Simulation summary

Y$_2$SiTe (space group R$\bar{3}$m), temperature: 300, mass of: Si, mass: 75.0 | Boltzmann equation in the hybrid HSE06, with Si's mass set to 75 (remark: without scattering by electrons; metallic, and in good metals electrons carry most of the heat; the lattice part leaves out scattering by electrons, so may be too high) | BTE-calculated LTC along the b axis at 300 K using the HSE06 hybrid functional with one element assigned a different mass: 12.54 W/(m K) | lattice thermal conductivity along the c axis at 300 K (BTE, HSE06) with the atomic mass of one element altered: 12.58 W/(m K)
defect chalcopyrite Ga$_2$MnS$_4$, temperature: 300, mass of: S, mass: 79.0 | Boltzmann equation in the hybrid HSE06, with S's mass set to 79 (remark: without scattering by spins) | BTE-calculated LTC along the b axis at 300 K using the HSE06 hybrid functional with one element assigned a different mass: 7.19 W/(m K) | lattice thermal conductivity along the c axis at 300 K (BTE, HSE06) with the atomic mass of one element altered: 10.13 W/(m K)